Calculated properties

Task: estimate the PBEsol + Boltzmann transport with a constant mean free path result for AuMg$_2$ in #62 (r²SCAN geometry, b < a < c setting) (remark: not checked against measurements).
Answer: orbital magnetoresistance with the field perpendicular to the current (three-axis average, field × mean free path = 100 T nm) 4.1 %, orbital magnetoresistance with the field perpendicular to the current (three-axis average, field × mean free path = 1000 T nm) 68 %, orbital Δρ/ρ (B ∥ I, three-axis average, Bℓ = 100 T nm) 2.4 % and orbital Δρ/ρ (B ∥ I, three-axis average, Bℓ = 1000 T nm) 34 %

Q: What does ωB97M-V//r²SCAN+rVV10 give for the reaction O-[C3H9Si]* + RuCp2 → O-Ru(C5H5)* + [C3H9Si]C5H5 (RuCp2 = bis(cyclopentadienyl)ruthenium) at a full inhibitor layer of (dimethylamino)trimethylsilane (bound by SiMe3(NMe2) + H* → SiC3H9* + C2H7N; 2.8 per nm²), less one molecule per cell, on amorphous SiO$_2$ surface with an OH density of 4.1 nm⁻² (simulation cell cross-section 1.45 nm²) (remark: not checked against measurements; one patch of a glass that a learned potential made; the slab has a lower form)?
A: The energy of the adsorbed products relative to the separated reactants is 2.25 eV and the reaction energy between isolated reactants and isolated products is 3.22 eV.

Q: What does ωB97M-V/C-PCM//B3LYP-D4 give for the aqueous cleavage of the Zn-O bond of Zn(OH)(H2O)2-OZn(OH)(H2O)2 (a cluster model of an oxide of In, Ga, Zn or Sn, such as IGZO or ITO) by acetic acid (3 additional explicit water molecules, 1 M etchant, pathway in which the metal first binds the incoming group) (remark: this method missed its lab check; includes the metal's uptake of water; the metal may hold too few waters; forms with a further bridge, which can be much lower, were left out)?
A: The reactant-complex free energy at 25 °C, referenced to the free reactants is -28.1 kJ mol⁻¹, the G$_{rel}$ of the 1st TS (forming Zn–O bond, 25 °C, zero at separated reactants) is -33.4 kJ mol⁻¹, the free energy at 25 °C of the intermediate with the bond unbroken and a new non-aqua ligand on the metal centre, relative to the isolated reactants is -52.1 kJ mol⁻¹, the ΔG of TS2 vs. separated reactants (Zn–O cleavage, 25 °C) is -20.7 kJ mol⁻¹ and the relative Gibbs energy of the post-reaction complex (25 °C, separated reactants as zero) is -33.5 kJ mol⁻¹.

Task: estimate the LAK + Boltzmann transport with a constant mean free path result for Ni$_7$Ca$_3$B$_2$ in #166 (r2SCAN lattice parameters and atomic positions) (remark: the same calculation in r2SCAN missed its lab check; so anisotropic that a polycrystal's value can lie far from the mean).
Answer: ordinary low-field Hall coefficient R$_H$ for B ∥ a at 295 K (negative for electrons) -13.3 ×10⁻¹⁰ m³/C, low-field ordinary Hall coefficient R$_H$ at 295 K for B ∥ c -2.48 ×10⁻¹⁰ m³/C and 295 K ordinary Hall coeff. (low field, avg. over directions, − for electrons, + for holes) -9.72 ×10⁻¹⁰ m³/C

Q: What does r²SCAN+rVV10 give for the reaction [C4H12NSi]* + Ru(tmm)(CO)3 → [C4H12NSi]Ru(tmm)(CO)2* + CO (Ru(tmm)(CO)3 = tricarbonyl(trimethylenemethane)ruthenium) at a full inhibitor layer of bis(dimethylamino)dimethylsilane (bound by SiMe2(NMe2)2 + H* → SiC4H12N* + C2H7N; 3.1 per nm²), less one molecule per cell, on amorphous Ta2O5 with 4.7 OH per nm² (1.27 nm² cell) (remark: an unconfirmed saddle; one patch of a glass that a learned potential made; the slab has a lower form)?
A: The transition-state Bader charge of the reacting N atom is -1.46 e, the transition-state Bader charge of the reacting Ru atom is 0.88 e and the transition-state Bader charge of the reacting C atom is 1.10 e.

Q: What does DFT (PBEsol) give for KNbO$_3$ with the perovskite structure (relaxed to zero stress, R3m symmetry, referred to the pseudocubic cell with a ≤ b ≤ c) (remark: not checked against measurements; one mode may be slightly unstable)?
A: The mean interoctahedral B–X–B bond angle is 171.8 ° and the maximum deviation of the cell angles from 90° is 0.1 °.

Task: estimate the r²SCAN-D4//ωB97X-D3(BJ) result for the gas-phase ion-pair formation e⁻ + RuCl2(OH) → RuCl2⁺ + OH⁻ + e⁻ (remark: not checked against measurements; a ground state's spin is unsure).
Answer: thermochemical threshold at 0 K 10.58 eV

Q: What does r²SCAN+rVV10 give for magnesium- and titanium-codoped wurtzite Al$_{0.67}$Sc$_{0.33}$N, with 2.08% and 2.08% of cation sites occupied, respectively (single-domain, fully relaxed Al$_{30}$Sc$_{16}$TiMgN$_{48}$ supercell, one special quasi-random structure) (remark: this method missed its lab check)?
A: The piezoelectric coefficient d$_{33}$ is 25.7 pm/V, the piezoelectric coefficient d$_{31}$ is -9.1 pm/V, the piezoelectric coefficient d$_{15}$ is -2.2 pm/V and the thin-film piezoelectric coefficient d33,f along c, substrate-clamped is 13.39 pm/V.

Task: estimate the r²SCAN+rVV10//rev-vdW-DF2 result for Magnéli phase V5O9 in P-1 (remark: not checked against measurements; open d shells are described poorly without a U).
Answer: Δ$_f$G at T = 200 °C, harmonic, referenced to V(s) + O$_2$(g) at p(O$_2$) = 1 bar -2.428 eV per atom, Δ$_f$G at T = 300 °C, harmonic, referenced to V(s) + O$_2$(g) at p(O$_2$) = 1 bar -2.367 eV per atom and Δ$_f$G at T = 400 °C, harmonic, referenced to V(s) + O$_2$(g) at p(O$_2$) = 1 bar -2.308 eV per atom

Task: estimate the ωB97M-V//ωB97X-D3(BJ) result for the Ti(GeH$_3$)Cl$_2$⁻ + Cl dissociation channel of electron attachment to an isolated Ti(GeH$_3$)Cl$_3$ molecule (remark: not checked against measurements).
Answer: thermochemical threshold at 0 K 1.65 eV

Q: What does PBE0-D3(BJ)/SMD//B3LYP-D4 with 12 explicit outer waters give for the reaction of [VO(OH)$_3$] with H$_4$SiO$_4$ in water to give [VO(H$_3$SiO$_4$)(OH)$_2$] and H$_2$O (ligand, in any protonation state: silicate) (remark: not checked against measurements, and ωB97M-V/SMD's mean absolute error on binding constants is 1.8 log units)?
A: The common logarithm of the reaction equilibrium constant at 25 °C is 2.7.

Task: estimate the HSE06 on r²SCAN geometries result for an O atom (neighbours Ga at 1.85 Å (which has 4 O), Zn at 1.97 Å (4 O), Zn at 2.05 Å (4 O), Zn at 2.24 Å (4 O); H at 1.86 Å; 1.87 Å from the defect) at interstitial H (charge 0; as H on metal; nearest metals Zn at 1.8 Å, Zn at 2.3 Å, Zn at 2.3 Å, Ga at 2.3 Å and Ga at 2.5 Å) in amorphous 4:1:1 indium-gallium-zinc oxide (remark: a learned potential made the glass; the structure isn't a minimum in HSE06; this form is never the stable one in HSE06).
Answer: A$_{iso}$(¹⁷O) -71.0 MHz, ¹⁷O HFC tensor principal value of least magnitude -38.0 MHz, intermediate-magnitude principal component of the oxygen-17 hyperfine interaction -38.0 MHz and oxygen-17 principal hyperfine parameter A of largest magnitude -136 MHz

Task: estimate the rev-vdW-DF2//r²SCAN+rVV10 result for SiCl4 adsorbed on Si0.5Ge0.5(100), with OH on each dimer's Si and H on its Ge, on alternate sides of the row (coverage 0.82 per nm², intact) (remark: not checked against measurements; one random arrangement of the alloy).
Answer: adsorption energy, defined as E(adsorbate/surface) − E(surface) − E(free adsorbate) -0.33 eV

Task: estimate the HSE06 on r²SCAN geometries result for an In atom (bonded to 5 O at 2.05 to 2.19 Å) in low-density amorphous InGaZnO$_4$ (4.75 g/cm³) (no defects, quench #1) (remark: such values missed their lab check, which had only other elements; a learned potential made the glass).
Answer: ¹¹⁵In C_Q 347 MHz

Q: What does DFT (PBEsol) give for (Ga, Ta) co-doped monoclinic Hf$_{0.5}$Zr$_{0.5}$O$_2$ (P21/c) with 6.25% Ga and 6.25% Ta on the cation sites (stress-free, Hf$_{14}$Zr$_{14}$Ga$_2$Ta$_2$O$_{64}$ SQS supercell, one configuration)?
A: The direction-averaged clamped-strain static permittivity is 20.1, the minimum principal static dielectric constant (clamped, constant strain) is 16.7, the median principal value of the static relative permittivity tensor, constant strain is 21.0 and the largest eigenvalue of the static dielectric tensor at fixed strain is 22.8.

Q: What does DFT (r2SCAN) give for an O atom (bonded to 3 Ga at 1.86 to 1.92 Å) (the 2nd highest in coupling of 3 such) in amorphous Ga-Zn-O with Ga:Zn = 5:1 (no defects, quench #2) (remark: such values missed their lab check; a learned potential made the glass)?
A: The ¹⁷O quadrupolar coupling constant C_Q is 5.34 MHz and the η (EFG) is 0.56.

Task: estimate the scalar-relativistic PBE0 result for the Co + Tc system (two neutral atoms in free space) (lowest electronic state found, unrestricted calculation) (remark: unlike r2SCAN's).
Answer: net unpaired electron count at an internuclear distance of 1.5 Å 0.00 and net unpaired electron count at an internuclear distance of 1.8 Å 6

Q: What does HSE06 (relaxed in HSE06) give for amorphous Ga$_2$O$_3$ containing an H_i defect (180-atom model no. 3) (remark: a learned potential made the glass; not checked against measurements; the RPA puts such levels lower in energy)?
A: The thermodynamic transition level (+1/-1) below E$_C$ (most favorable site per charge state, only hydride configurations at q = -1) is -0.25 eV and the thermodynamic (+1/-1) level measured downwards from the conduction band minimum, with the site optimized separately for each charge state is -0.12 eV.

Task: estimate the scalar-relativistic r²SCAN result for the Ar + Sc system (two neutral atoms in free space) (pair potential normalized to the Coulomb repulsion of the bare nuclei, lowest electronic state obtained) (remark: not checked against measurements).
Answer: screening function at an interatomic distance of 1.1 Å 0.0124, screening function at an interatomic distance of 1.2 Å 0.00949, screening function at an interatomic distance of 1.3 Å 0.00722, screening function at an interatomic distance of 1.4 Å 0.00546, screening function at an interatomic distance of 1.5 Å 0.00408 and screening function at an interatomic distance of 1.6 Å 0.00301

Task: estimate the r²SCAN + spin-orbit coupling + Boltzmann transport with a constant mean free path result for Ca2Ni3Ge2 in Pmma (r2SCAN structure, axes b < c < a) (remark: not checked against measurements).
Answer: orbital magnetoresistance with the field perpendicular to the current (three-axis average, field × mean free path = 100 T nm) 2.4 %, orbital magnetoresistance with the field perpendicular to the current (three-axis average, field × mean free path = 1000 T nm) 59 %, orbital Δρ/ρ (B ∥ I, three-axis average, Bℓ = 100 T nm) 1.0 % and orbital Δρ/ρ (B ∥ I, three-axis average, Bℓ = 1000 T nm) 14 %

Task: estimate the HSE06 (partly with r²SCAN force constants) + T-matrix and Boltzmann transport result for $\mathrm{F_{i}}$ in wurtzite beryllium monoxide in #186 (N$_{defect}$ = 1e20 cm^-3, charge state -1, free-carrier scattering omitted) (remark: the same calculation in r2SCAN missed its lab check on dopants that give free carriers; the defect's scattering is probably a little low).
Answer: mode-averaged phonon-defect scattering rate at ν = 3 THz 2.4 ns⁻¹, mode-averaged phonon-defect scattering rate at ν = 4 THz 8.9 ns⁻¹, mode-averaged phonon-defect scattering rate at ν = 6 THz 95 ns⁻¹, mode-averaged phonon-defect scattering rate at ν = 8 THz 260 ns⁻¹, mode-averaged phonon-defect scattering rate at ν = 12 THz 170 ns⁻¹ and mode-averaged phonon-defect scattering rate at ν = 16 THz 190 ns⁻¹

Q: What does transition-state theory on rev-vdW-DF2//r²SCAN+rVV10 give for tetrakis(dimethylamido)molybdenum adsorbed on a full inhibitor layer of (dimethylamino)trimethylsilane (bound by SiMe3(NMe2) + H* → SiC3H9* + C2H7N; 2.7 per nm²), less one molecule per cell, on amorphous Al$_2$O$_3$ surface with an OH density of 7.2 nm⁻² (supercell area 1.11 nm², p$_{gas}$ = 10 Pa) (remark: not checked against measurements; one patch of a glass that a learned potential made; the slab has a lower form; with estimated vibrations)?
A: The base-10 logarithm of the equilibrium fractional coverage of the intact adsorbate at 250 °C, without reactions is -8.1.

Q: What does DFT (PBEsol) give for the zirconium vacancy on the (100) surface of AuCu3-type Al$_3$Zr with mixed Al/Zr termination (lowest-energy termination, no surface reconstruction) (remark: the same calculation in r2SCAN missed its lab check on pure metals' adatoms)?
A: The migration activation energy is 2.86 eV and the activation energy for diffusion (formation + migration), stoichiometric crystal at 300 °C is 3.52 eV.

Task: estimate the r²SCAN+rVV10 result for Si(111), with one H on each top Si atom, after adsorbing 2.6 HF per nm² (1.15 nm² cell) (remark: a rebuilt layer, which a real surface needn't reach; this method missed its lab check on level shifts).
Answer: ΔE$_{vac}$ vs. the unmodified surface (referenced to the potential deep in the slab) 0.51 eV